First-principles data

tetragonal tungsten hemiboride (I4/mcm), bismuth atom occupying a tungsten lattice site (BiW), 1 in 16 by hybrid DFT (HSE06) => substitution energy 5.52 eV
orthorhombic nickel monoboride (Cmcm), aluminum atom occupying a nickel lattice site (AlNi), 1 in 12 by hybrid DFT (HSE06) (remark: doubtful: it includes the strain energy of another functional's geometry) => substitution energy 1.30 eV
tetragonal PtPdAgAl intermetallic (P4mm), cadmium atom occupying an aluminum lattice site (CdAl), 1 in 8 by DFT (PBEsol) => substitution energy 2.12 eV
tetragonal SrScPt₂In intermetallic (I-4m2), mercury atom occupying an indium lattice site (HgIn), 1 in 5 by DFT (r2SCAN) => substitution energy 0.65 eV
orthorhombic CsSrCO₃F (Amm2), potassium atom occupying a strontium lattice site (KSr), 1 in 4 by DFT (r2SCAN) => substitution energy 4.87 eV
monoclinic Hf₃N₂O₃ (Cm), phosphorus atom occupying a nitrogen lattice site (PN) (site 1 of 4), 1 in 8 by hybrid DFT (HSE06) (remark: doubtful: it includes the strain energy of another functional's geometry) => substitution energy 4.17 eV
rhombohedral bismuth iron oxide (R3c), lithium atom occupying an iron lattice site (LiFe), 1 in 8 by DFT (r2SCAN) => substitution energy 0.95 eV
cubic stannic sulfide (Fd-3m), iodine atom occupying a sulfur lattice site (IS), 1 in 32 by N12 (remark: doubtful) => substitution energy 0.58 eV
Ti5NiSb3 (P63/mcm), Hf substituting for Ti (8-fold site), 1 in 20 by DFT (r2SCAN) => substitution energy 0.32 eV
KNbO3 (Pm), Rh substituting for Nb, 1 in 6 by DFT (PBEsol) => substitution energy 8.44 eV
CrFeIr2 (Pmm2), Mn substituting for Cr, 1 in 8 by SevenNet-0 (machine-learned potential) => substitution energy 0.03 eV
L12 Ni3Sn (Pm-3m), Ru substituting for Sn, 1 in 8 by DFT (r2SCAN) => substitution energy 1.51 eV